Calculated properties

AlClI* → AlCl* + I* step on a η2-CuAl(001) slab with Al/Cu termination, Miller indices referred to axes b < c < a / rev-vdW-DF2 / Al-I distance in the transition state (breaking bond) 3.13 Å / magnitude of the transition state's imaginary frequency (rigid slab) 40 cm-1 / net Bader charge on the adsorbate in the transition state -0.93 e / zero-point correction to the forward barrier -0.01 eV